First-principles data

Calculations on ZrTiZnGa (I-4m2) (-2.4% biaxial strain in the (001) plane) with PBEsol+DMFT yield a calculated E_g of 0.00 eV. Calculations on YPd5Al4 (P4/mmm) (-0.75% uniaxial strain parallel to [100]) with hybrid DFT (HSE06) yield a calculated E_g of 0.00 eV. With hybrid DFT (HSE06), we obtain for Sc2MoO6 (I-42m) a calculated E_g of 4.50 eV. With DFT-PBEsol, we obtain for NiMoF6 (R-3) (+1.2% uniaxial strain parallel to [0001]) (remark: doubtful: the gap is so narrow that the bands may be crossed or inverted) a calculated E_g of 0.03 eV. With evGW0@PBEsol, we obtain for ordered In0.25Al0.75P (Amm2) (-2% (100) biaxial strain) a calculated E_g of 2.05 eV. With HSE06+SOC, we obtain for KNaMnH6 (P42/mmc) a calculated E_g of 3.85 eV. With DFT-PBEsol, we obtain for Ti3Si (Cmcm) a calculated E_g of 0.00 eV. Calculations on SnH2F2 (C2/c) with evGW0@r²SCAN yield a calculated E_g of 8.56 eV. With hybrid DFT (HSE06), we obtain for Ga2F3 (C2/m) (at a pressure of 16 GPa) a calculated E_g of 2.42 eV. With r²SCAN+rVV10, we obtain for SnPt4S7Se3 (P3m1) (remark: doubtful: the gap is so narrow that the bands may be crossed or inverted) a calculated E_g of 0.13 eV. Calculations on TiSn3SSe7 (P3m1) (+1.5% biaxial strain parallel to (0001), zero out-of-plane strain) with HSE06+D3 yield a calculated E_g of 0.91 eV. Calculations on PdAuSn (F-43m) with DFT-PBEsol yield a calculated E_g of 0.00 eV. Calculations on BeAsP (Pna21) with GLLB-SC yield a calculated E_g of 2.12 eV. Calculations on MnFe2Si (Fm-3m) (+3% (001) biaxial strain) with PBEsol+DMFT yield a calculated E_g of 0.00 eV. With hybrid DFT (HSE06), we obtain for Pd3Al (Pm-3m) a calculated E_g of 0.00 eV. With hybrid DFT (HSE06), we obtain for FePtNi14 (Amm2) (-2.25% biaxial strain in the (100) plane) a calculated E_g of 0.00 eV. Calculations on PtTeSe (P-3m1) with hybrid DFT (HSE06) yield a calculated E_g of 0.00 eV. With DFT (LDA), we obtain for Nb6GaBi (Pm-3) a calculated E_g of 0.00 eV. With SOGGA, we obtain for Cu2CdSnTe4 (I-42m) (-1.5% uniaxial strain along [100]) a calculated E_g of 0.00 eV. Calculations on Ru2IrO6 (P-3m1) (-0.8% (0001) biaxial strain) with hybrid DFT (HSE06) yield a calculated E_g of 0.00 eV. With hybrid DFT (HSE06), we obtain for MgBePbSiAs4 (C2) a calculated E_g of 0.74 eV. With hybrid DFT (HSE06), we obtain for Ni8Mg (I4/mmm) (in the Ni8Al lattice) a calculated E_g of 0.00 eV. Calculations on Ga3As2Sb (P-3m1) (on the lattice of In3As2Sb) with hybrid DFT (HSE06) yield a calculated E_g of 0.00 eV. With PBEsol+DMFT, we obtain for Mg2MnWO6 (P21/c) a calculated E_g of 1.67 eV.